crystal & symmetry & functional & result \\
\hline
Sr$_3$Cu$_2$Fe$_2$O$_5$Se$_2$ & I4/mmm & r2SCAN & energy gain ΔE of the lowest spin order identified, collinear or noncollinear, vs. the candidate's own order 0.0 meV per magnetic atom; energy gain of noncollinear order at fixed geometry 0.0 meV per magnetic atom; energy gain of noncollinear order over the lowest collinear state 0.0 meV per magnetic atom; noncoplanar energy gain ΔE vs. the lowest collinear or coplanar spin arrangement 0.0 meV per magnetic atom; energy of the FM state above the lowest magnetic order (collinear or noncollinear) 367 meV per magnetic atom; magnetisation with non-collinear order allowed 0.00 T \\
CdFe$_3$S$_4$ & P$\bar{4}$3m & r2SCAN & energy gain ΔE of the lowest spin order identified, collinear or noncollinear, vs. the candidate's own order 25.8 meV per magnetic atom; energy gain of noncollinear order at fixed geometry 0.0 meV per magnetic atom; energy gain of noncollinear order over the lowest collinear state 0.0 meV per magnetic atom; noncoplanar energy gain ΔE vs. the lowest collinear or coplanar spin arrangement 0.0 meV per magnetic atom; magnetisation with non-collinear order allowed 0.00 T; net magnetization per magnetic atom after relaxation of the spin directions 0.00 μB \\
MnNbI$_4$ & P$\bar{3}$m1 & r²SCAN+U+rVV10 & energy gain ΔE of the lowest spin order identified, collinear or noncollinear, vs. the candidate's own order 3.8 meV per magnetic atom; energy gain of noncollinear order at fixed geometry 8.0 meV per magnetic atom; spin-spin angle θ$_{ij}$ of the nearest noncollinear pair 120 deg; energy gain of noncollinear order over the lowest collinear state 3.8 meV per magnetic atom; noncoplanar energy gain ΔE vs. the lowest collinear or coplanar spin arrangement 0.0 meV per magnetic atom; energy of the FM state above the lowest magnetic order (collinear or noncollinear) 74 meV per magnetic atom \\
beta-MnO2 & P42/mnm & r²SCAN+U & energy gain ΔE of the lowest spin order identified, collinear or noncollinear, vs. the candidate's own order 1.0 meV per magnetic atom; energy gain of noncollinear order at fixed geometry 1.2 meV per magnetic atom; spin-spin angle θ$_{ij}$ of the nearest noncollinear pair 60 deg; energy gain of noncollinear order over the lowest collinear state 1.0 meV per magnetic atom; noncoplanar energy gain ΔE vs. the lowest collinear or coplanar spin arrangement 0.0 meV per magnetic atom; energy of the FM state above the lowest magnetic order (collinear or noncollinear) 32 meV per magnetic atom \\
KMg2Fe3S7 & R3m & r2SCAN & energy gain ΔE of the lowest spin order identified, collinear or noncollinear, vs. the candidate's own order 31.4 meV per magnetic atom; energy gain of noncollinear order at fixed geometry 31.7 meV per magnetic atom; spin-spin angle θ$_{ij}$ of the nearest noncollinear pair 120 deg; energy gain of noncollinear order over the lowest collinear state 18.8 meV per magnetic atom; noncoplanar energy gain ΔE vs. the lowest collinear or coplanar spin arrangement 0.0 meV per magnetic atom; energy of the FM state above the lowest magnetic order (collinear or noncollinear) 298 meV per magnetic atom \\
Ag$_3$FeSc$_3$RhO$_9$ & P3m1 & r²SCAN+U & energy gain ΔE of the lowest spin order identified, collinear or noncollinear, vs. the candidate's own order 20.8 meV per magnetic atom; energy gain of noncollinear order at fixed geometry 23.8 meV per magnetic atom; spin-spin angle θ$_{ij}$ of the nearest noncollinear pair 120 deg; energy gain of noncollinear order over the lowest collinear state 20.8 meV per magnetic atom; noncoplanar energy gain ΔE vs. the lowest collinear or coplanar spin arrangement 0.0 meV per magnetic atom; energy of the FM state above the lowest magnetic order (collinear or noncollinear) 292 meV per magnetic atom \\
LiMnF$_3$ & R3m & r²SCAN+U & energy gain ΔE of the lowest spin order identified, collinear or noncollinear, vs. the candidate's own order 0.6 meV per magnetic atom; energy gain of noncollinear order at fixed geometry 0.6 meV per magnetic atom; spin-spin angle θ$_{ij}$ of the nearest noncollinear pair 120 deg; energy gain of noncollinear order over the lowest collinear state 0.6 meV per magnetic atom; noncoplanar energy gain ΔE vs. the lowest collinear or coplanar spin arrangement 0.0 meV per magnetic atom; energy of the FM state above the lowest magnetic order (collinear or noncollinear) 5 meV per magnetic atom \\
TlCo$_2$ScSe$_4$ & P$\bar{3}$m1 & r2SCAN & energy gain ΔE of the lowest spin order identified, collinear or noncollinear, vs. the candidate's own order 0.0 meV per magnetic atom; energy gain of noncollinear order at fixed geometry 0.0 meV per magnetic atom; energy gain of noncollinear order over the lowest collinear state 0.0 meV per magnetic atom; noncoplanar energy gain ΔE vs. the lowest collinear or coplanar spin arrangement 0.0 meV per magnetic atom; energy of the FM state above the lowest magnetic order (collinear or noncollinear) 102 meV per magnetic atom; magnetisation with non-collinear order allowed 0.00 T \\
NaMnInS3 & R3m & r2SCAN & energy gain ΔE of the lowest spin order identified, collinear or noncollinear, vs. the candidate's own order 16.8 meV per magnetic atom; energy gain of noncollinear order at fixed geometry 15.3 meV per magnetic atom; spin-spin angle θ$_{ij}$ of the nearest noncollinear pair 120 deg; energy gain of noncollinear order over the lowest collinear state 13.9 meV per magnetic atom; noncoplanar energy gain ΔE vs. the lowest collinear or coplanar spin arrangement 0.0 meV per magnetic atom; energy of the FM state above the lowest magnetic order (collinear or noncollinear) 144 meV per magnetic atom \\
Sr$_2$MnSiF$_2$ & P6$_3$/mmc & r2SCAN & energy gain ΔE of the lowest spin order identified, collinear or noncollinear, vs. the candidate's own order 25.4 meV per magnetic atom; energy gain of noncollinear order at fixed geometry 12.9 meV per magnetic atom; spin-spin angle θ$_{ij}$ of the nearest noncollinear pair 120 deg; energy gain of noncollinear order over the lowest collinear state 10.6 meV per magnetic atom; noncoplanar energy gain ΔE vs. the lowest collinear or coplanar spin arrangement 0.0 meV per magnetic atom; energy of the FM state above the lowest magnetic order (collinear or noncollinear) 123 meV per magnetic atom \\
NaMnOF & P3m1 & r²SCAN+U & energy gain ΔE of the lowest spin order identified, collinear or noncollinear, vs. the candidate's own order 12.7 meV per magnetic atom; energy gain of noncollinear order at fixed geometry 16.0 meV per magnetic atom; spin-spin angle θ$_{ij}$ of the nearest noncollinear pair 120 deg; energy gain of noncollinear order over the lowest collinear state 12.7 meV per magnetic atom; noncoplanar energy gain ΔE vs. the lowest collinear or coplanar spin arrangement 0.0 meV per magnetic atom; energy of the FM state above the lowest magnetic order (collinear or noncollinear) 135 meV per magnetic atom \\